orthorhombic Ni2Ta3Hf in Fmm2, No. 42
functional: DFT-r2SCAN
Hf-site V_zz: -13.1 ×10²¹ V/m²
(V_xx − V_yy)/V_zz at the Hf site: 0.96
abs(C_Q) for Hf: 1070 MHz
highest ν_NQR(Hf): 207 MHz
Ni-site V_zz: 2.84 ×10²¹ V/m²
(V_xx − V_yy)/V_zz at the Ni site: 0.44

monoclinic Be2ZnBaF8 in C2/m, No. 12
functional: DFT-r2SCAN
Ba-site V_zz: -15.0 ×10²¹ V/m²
(V_xx − V_yy)/V_zz at the Ba site: 0.23
abs(C_Q) for Ba: 85.5 MHz
highest ν_NQR(Ba): 43.1 MHz
Zn-site V_zz: -4.65 ×10²¹ V/m²
(V_xx − V_yy)/V_zz at the Zn site: 0.38

orthorhombic barium cerium oxide in Pnma, No. 62
functional: DFT-r2SCAN
Ba-site V_zz: -8.00 ×10²¹ V/m²
(V_xx − V_yy)/V_zz at the Ba site: 0.01
abs(C_Q) for Ba: 45.7 MHz
highest ν_NQR(Ba): 22.8 MHz
Ce-site V_zz: 3.22 ×10²¹ V/m²
(V_xx − V_yy)/V_zz at the Ce site: 0.95

monoclinic IrAg3Br2F6 in C2/m, No. 12
functional: DFT-r2SCAN
Br-site V_zz: 20.0 ×10²¹ V/m²
(V_xx − V_yy)/V_zz at the Br site: 0.60
abs(C_Q) for Br: 149 MHz
highest ν_NQR(Br): 79.0 MHz

monoclinic Pd8CrV2 in C2/m, No. 12
functional: DFT-r2SCAN
V-site V_zz: 1.05 ×10²¹ V/m²
(V_xx − V_yy)/V_zz at the V site: 0.41
abs(C_Q) for V: 1.32 MHz
highest ν_NQR(V): 0.277 MHz
Cr-site V_zz: 0.85 ×10²¹ V/m²
(V_xx − V_yy)/V_zz at the Cr site: 0.99

FeAl2S4 in I-42m
functional: DFT-r2SCAN
Fe-site V_zz: 14.0 ×10²¹ V/m²
(V_xx − V_yy)/V_zz at the Fe site: 0.01
Al-site V_zz: 0.25 ×10²¹ V/m²
(V_xx − V_yy)/V_zz at the Al site: 0.01
abs(C_Q) for Al: 0.881 MHz
highest ν_NQR(Al): 0.264 MHz

hexagonal Al6Y2La in P6/mmm, No. 191
functional: DFT-r2SCAN
La-site V_zz: -3.63 ×10²¹ V/m²
(V_xx − V_yy)/V_zz at the La site: 0.00
abs(C_Q) for La: 18.1 MHz
highest ν_NQR(La): 3.87 MHz
Y-site V_zz: -3.19 ×10²¹ V/m²
(V_xx − V_yy)/V_zz at the Y site: 0.00

monoclinic MoMgBaF7 in P21/c, No. 14
functional: r²SCAN+U
Ba-site V_zz: 4.95 ×10²¹ V/m²
(V_xx − V_yy)/V_zz at the Ba site: 0.95
abs(C_Q) for Ba: 28.3 MHz
highest ν_NQR(Ba): 16.1 MHz
Mg-site V_zz: -1.10 ×10²¹ V/m²
(V_xx − V_yy)/V_zz at the Mg site: 0.30